DFT results

compound; case; functional; remark; result
clean (110) facet of Mo; "reaction C4H9S* + H2 → BuSH + H* at a full inhibitor layer of butanethiol (bound by BuSH → C4H9S* + ½ H2; 5.9 per nm²), 1.54 nm² cell"; optB88-vdW//r²SCAN+rVV10; "r2SCAN+rVV10 missed its lab check on layers' densities and losses; a higher saddle may lie on the way"; saddle-point energy relative to the isolated reactants 0.86 eV
OH-terminated wz-CoO(0001), 5.7 bridge-bonded OH per nm², a model for cobalt's native oxide; "reaction O-H* + Ru(tmm)(CO)3 → O-Ru(CO)3(tmm·H)* (Ru(tmm)(CO)3 = tricarbonyl(trimethylenemethane)ruthenium) at a full inhibitor layer of butylphosphonic acid (bound by BuPO3H2 → PC4H10O3* + H*; 2.8 per nm²), 1.40 nm² cell, gas at 10 Pa"; transition-state theory on r²SCAN+rVV10; "not checked against measurements; a higher saddle may lie on the way; a surface atom is drawn up, over an unknown barrier; an unconfirmed saddle; other bonds change too; the true top may be higher; with estimated vibrations"; "Arrhenius activation energy E_a with the adsorbed state as initial state, T = 250 °C 0.98 eV; log10 of the prefactor of the reaction from the adsorbed state in s⁻¹ at 250 °C 12.9; log10 of the surface reaction rate constant relative to the adsorbed state, k in s⁻¹, T = 250 °C 3.5; log₁₀ of the forward reaction rate per surface site (s⁻¹) at 250 °C, back reaction ignored -5.0"
bare Ru(0001); "RuO4 adsorbed on a full inhibitor layer of HCOOH (bound by HCOOH → CHO2* + ½ H2; 7.6 per nm²), 1.57 nm² cell, gas at 10 Pa"; transition-state theory on optB88-vdW//r²SCAN+rVV10; "not checked against measurements; with estimated vibrations"; log10 of the equilibrium fractional coverage by the intact molecule at 250 °C, ignoring reactions -1.8
hydroxylated rutile SnO2(110), with 4.7 terminal OH and 4.7 bridging OH per nm²; reaction O-H* + Ru(EtCp)2 → O-Ru(EtCp)* + EtCpH (Ru(EtCp)2 = bis(ethylcyclopentadienyl)ruthenium), 1.29 nm² cell, gas at 10 Pa; transition-state theory on rev-vdW-DF2//r²SCAN+rVV10; "this method missed its lab check on sticking probabilities; an electron probably moves on adsorption; sensitive to the slab's thickness"; "Arrhenius activation energy E_a with the adsorbed state as initial state, T = 250 °C 1.95 eV; log10 of the surface reaction rate constant relative to the adsorbed state, k in s⁻¹, T = 250 °C -5.3"
amorphous Al2O3 with 7.2 OH/nm²; "(cyclopentadienyl)indium adsorbed on a full inhibitor layer of (dimethylamino)trimethylsilane (bound by SiMe3(NMe2) + H* → SiC3H9* + C2H7N; 2.7 per nm²), less one molecule per cell,, 1.11 nm² cell"; r²SCAN+rVV10; "not checked against measurements; one patch of a glass that a learned potential made; the slab has a lower form"; adsorption energy of the intact molecule, negative when bound -0.87 eV
θ-TaN(0001) with 1 ML NH on the next-layer N sites; reaction N-H* + MoO2Cl2 → N-MoOCl2(OH)*, 0.89 nm² cell; r²SCAN+rVV10; "this method missed its lab check on barriers; crowded by its periodic images; the adsorbed molecule is an ion"; transition-state energy relative to the adsorbed state 0.96 eV
amorphous SiO2 with 4.1 OH/nm²; "TiBr4 adsorbed on a full inhibitor layer of (dimethylamino)trimethylsilane (bound by SiMe3(NMe2) + H* → SiC3H9* + C2H7N; 2.8 per nm²), 1.45 nm² cell"; r²SCAN+rVV10; "one patch of a glass that a learned potential made; the slab has a lower form"; "minimum Br(molecule)–H(inhibitor) distance 2.79 angstrom; vertical position of the precursor's Ti atom relative to the topmost non-hydrogen atom of the unperturbed layer, positive above 1.3 angstrom; net charge of the adsorbed molecule by Bader charge analysis 0.02 e"
OH/H-terminated Si0.5Ge0.5(100) (Si-OH and Ge-H on every dimer, alternating from side to side along the row); reaction MoCl5 → MoCl4* + Cl* (opening one of the surface's Si-Ge bonds), 1.22 nm² cell, gas at 10 Pa; transition-state theory on r²SCAN+rVV10; "this method missed its lab check on sticking probabilities; one random arrangement of the alloy; the product can fall back, so it assumes a further step that takes 1 s; with estimated vibrations"; "log₁₀ of the net reaction rate per surface site (s⁻¹) at 150 °C, side reactions ignored 0.2; log₁₀ of the net reaction rate per surface site (s⁻¹) at 250 °C, side reactions ignored 2.5; log₁₀ of the net reaction rate per surface site (s⁻¹) at 350 °C, side reactions ignored 2.2; log₁₀ of the net reaction rate per surface site (s⁻¹) at 450 °C, side reactions ignored 0.0"
TiN(111), with a full layer of O in the places of the next N, and H on one O in three; "reaction O-[C6H11]* + Ru(EtCp)2 → O-Ru(EtCp)* + [C6H11]EtCp (Ru(EtCp)2 = bis(ethylcyclopentadienyl)ruthenium) at a full inhibitor layer of 3-hexyne (bound by hexyne + H* → C6H11*; 3.1 per nm²), 1.62 nm² cell"; rev-vdW-DF2//r²SCAN+rVV10; "not checked against measurements; from a constrained structure, not a true saddle; other bonds change too"; "saddle-point energy relative to the isolated reactants 6.52 eV; transition-state energy relative to the adsorbed state 7.10 eV"
amorphous WO3 with 4.1 OH per nm² (a model of tungsten's native oxide), carrying the product of O-H* + Ru(C6H6)(chd) → O-Ru(C6H6)(chd·H)*; reaction Ru(C6H6)(chd·H)* + H2 → RuH(C6H6)* + chd·H2, 1.46 nm² cell; ωB97M-V//r²SCAN+rVV10; "not checked against measurements; one patch of a glass that a learned potential made"; E(separated products) − E(separated reactants) 0.00 eV
clean (111) facet of Cu; "reaction C2H2N3* + H2 → triazole + H* at a full inhibitor layer of 1,2,4-triazole (bound by triazole → C2H2N3* + ½ H2; 5.4 per nm²), 1.48 nm² cell"; rev-vdW-DF2//r²SCAN+rVV10; r2SCAN+rVV10 missed its lab check on layers' densities and losses; "energy change of reaction from isolated reactants to adsorbed products -0.06 eV; E(separated products) − E(separated reactants) 0.38 eV; E_des of the gaseous product 0.44 eV"
GaN(0001), with OH on three in four of the top Ga atoms and H2O on the rest; HfCl4 adsorbed, 1.05 nm² cell; r²SCAN+rVV10; "includes a surface proton's move; the polar slab has an unscreened field; the slab has a lower form"; "d(Hf_ads–O_surf), shortest 2.14 angstrom; d(Cl_ads–H_surf), shortest 1.99 angstrom; Δd_max(Hf–Cl)/d_0 upon adsorption 16 %; net charge of the adsorbed molecule by Bader charge analysis -0.07 e"
clean (111) facet of Pt; "reaction MoCl5 → MoCl4* + Cl* at a full inhibitor layer of butanal (bound by butanal → C4H7O* + ½ H2; 5.4 per nm²), 1.67 nm² cell"; r²SCAN+rVV10; "not checked against measurements; a product has no bond to the surface, and might desorb; the inhibitors move aside, over an unknown barrier; the reference layer relaxed to a lower form"; energy change of reaction from isolated reactants to adsorbed products -0.52 eV
NH2/NH-terminated amorphous Si3N4 (4.3 NH2/nm², 4.3 NH/nm²); "bis(ethylcyclopentadienyl)ruthenium adsorbed on a full inhibitor layer of 1,2-ethanedithiol (bound by ethanedithiol + NH2* → C2H5S2* + NH3; 3.4 per nm²), less one molecule per cell,, 1.16 nm² cell, gas at 10 Pa"; transition-state theory on optB88-vdW//r²SCAN+rVV10; "not checked against measurements; one patch of a glass that a learned potential made; the reference layer relaxed to a lower form; the slab has a lower form; with estimated vibrations"; log10 of the equilibrium fractional coverage by the intact molecule at 250 °C, ignoring reactions -4.6
Cu2O(100) surface bearing 5.6 bridging OH groups per nm², representing the native oxide of copper; "HfCl4 adsorbed on a full inhibitor layer of acetylacetone (enol) (bound by Hacac + OH* → C5H7O2* + H2O; 2.8 per nm²), less one molecule per cell,, 1.43 nm² cell"; transition-state theory on HSE06-D3(BJ)//r²SCAN+rVV10; "not checked against measurements; with estimated vibrations"; "activation energy for molecular desorption from the Arrhenius equation at 250 °C 2.19 eV; decadic logarithm of the molecular desorption rate constant in s⁻¹ at 150 °C -8.9; decadic logarithm of the molecular desorption rate constant in s⁻¹ at 250 °C -3.9; decadic logarithm of the molecular desorption rate constant in s⁻¹ at 350 °C -0.6"
clean (111) facet of Rh; "bis(ethylcyclopentadienyl)ruthenium adsorbed on a full inhibitor layer of butanethiol (bound by BuSH → C4H9S* + ½ H2; 7.0 per nm²), less one molecule per cell,, 0.99 nm² cell, gas at 10 Pa"; transition-state theory on rev-vdW-DF2//r²SCAN+rVV10; "not checked against measurements; its electronic state is in doubt; r2SCAN+rVV10's magnetism here may be an artefact; the reference layer relaxed to a lower form; with estimated vibrations"; log10 of the equilibrium fractional coverage by the intact molecule at 250 °C, ignoring reactions -9.1